DFT results

| compound | space group | functional | conduction-band effective mass [m₀] |
|---|---|---|---|
| ordered MoS0.5Se1.5 | P3m1 | PBE+D3(BJ) | 0.64 |